Calculated properties

formula & functional & remark & 0 K thermochemical limit for the reaction [eV] \\
\hline
gas-phase reaction e + Si(SiCl3)Cl2 → SiCl3⁺ + SiCl2 + 2e & CCSD(T)//ωB97X-D3(BJ) & not checked against measurements & 9.36 \\
the gas-phase dissociative electron attachment e⁻ + BMeI2 → BMeI + I⁻ & r2SCAN-D4//ωB97X-D3(BJ) & not checked against measurements & 0.38 \\